DFT results

crystal  space group  functional  surface energy per unit area [J m⁻²]
CaScTi(PO<sub>4</sub>)<sub>3</sub> (11-20) surface  R3c  r²SCAN+U  1.3
Cu<sub>2</sub>ZnIn<sub>2</sub>S<sub>5</sub> (010) surface  Cm  r2SCAN  0.6